Scandium replacing titanium (Sc_Ti) in rhombohedral C7Ta5Ti2 in R-3m, No. 166 (dopant: Sc, 16.7%) was studied in r2SCAN, where its DOS within ~0.4 eV of EF equals 0.270 states/eV per atom. the trigonal ordered In0.75Ga0.25P0.25As0.75 (11-20) surface in P3m1, No. 156 (6.3 Å slab) was studied in r2SCAN, where its electron affinity χ equals 4.23 eV. Within optB88-vdW, monoclinic ordered Zn0.5Hg1.5GeTe4 in C2, No. 5 (remark: doubtful: it includes the strain energy of another functional's geometry) is found to have a formation energy per atom of -0.09 eV atom⁻¹. Zinc replacing silicon (Zn_Si) in tetragonal MgNi2Si2 in I4/mmm, No. 139 (site fraction 1/10) was studied in PBEsol, where its energy of substitution equals 1.05 eV.